Zr3CN2 (I4/mmm) by DFT (PBE) (remark: without LO-TO splitting) → highest phonon wavenumber at q = 0 (without LO–TO splitting) 538 1/cm